We ran DFT-LDA on the Ru3Ir2Co (10-10) surface [P-3m1] (t_film = 6.9 Å) and found that its density of states within about 0.2 eV of the Fermi energy is 1.426 states/eV per atom, its electron spin polarization in an energy window around E_F is -1.59 % and its maximum local spin moment is 1.295 Bohr magnetons.

When neutral Co on the Hf site (Co_Hf) in HfZrCoSi2 [C2/m] (30-atom simulation cell) is calculated with DFT (PBEsol), the density of states within about 0.4 eV of the Fermi energy is 0.644 states/eV per atom, the electron spin polarization in an energy window around E_F is -5.98 %, the net spin magnetic moment per cell is 1.027 Bohr magnetons and the maximum local spin moment is 0.996 Bohr magnetons.

When neutral F in an interstitial position (F_i) in α-B2O3 [P3121] (45-atom host supercell, B-rich regime) is calculated with DFT (PBEsol), the formation enthalpy is 0.87 eV.

We ran r2SCAN+D3(BJ) on Ti2PSe2 [R-3m] and found that its a is 3.504 Å, its cell length c is 26.68 Å, its D_calc is 5.000 g cm⁻³, its mean nearest-neighbour distance is 2.500 Å and its average interlayer spacing is 8.893 Å.

When P substituting for S (next to 2 Cr) in LaCrS3 [Pnma] (1 in 24) is calculated with WC, the net spin magnetic moment per cell is 23 Bohr magnetons and the maximum local spin moment is 2.872 Bohr magnetons.

When Ta4CoSi [I422] is calculated with DFT (PBEsol), the B_0 is 233 GPa.

When a (110) film of GaSnBi (roughly 12 Å in thickness, outermost Ga sites occupied by Al) is calculated with hybrid DFT (HSE06) (remark: doubtful), the WF is 4.08 eV.

We ran PET-OMAD-S+D3(BJ) (machine-learned potential) on a sheet of ScSe2 [P-1] (3 layers thick) and found that its cleavage energy E_cl is 0.76 J m⁻².

We ran DFT (r2SCAN) on neutral O in an interstitial position (O_i) in Pd5Cu4 [I4/mmm] (27-atom simulation cell) and found that its largest host-atom relaxation distance is 0.313 Å.

When the (10-10) surface of CoPt2Ni3 [P-3m1] (6.8 Å film) is calculated with DFT (r2SCAN), the density of states within about 0.2 eV of the Fermi energy is 0.928 states/eV per atom, the electron spin polarization in an energy window around E_F is -61.16 % and the maximum local spin moment is 2.189 Bohr magnetons.

We ran DFT (r2SCAN) on Zr4Ta2NiGe2 [Amm2] and found that its density of states within about 0.4 eV of the Fermi energy is 0.670 states/eV per atom and its energy of mixing ΔE_mix (reference states: Zr6NiGe2 and Ta6NiGe2, both in space group P-62m) is 78.61 meV/atom.

When Zr-site Sc (Sc_Zr) in ZrGaAl2 [P4/mmm] (1 in every 8 substituted) is calculated with MS-B86bl, the density of states within about 0.4 eV of the Fermi energy is 0.419 states/eV per atom.